Simulation summary

Crystal  Space group  Method  Result
HgNa2Br2Cl2  Cmmm, no. 65  SCAN  formation energy -1.43 eV per atom
TiRh2Sn  I4/mmm  AM05  mean atomic volume 15.2 Å3/atom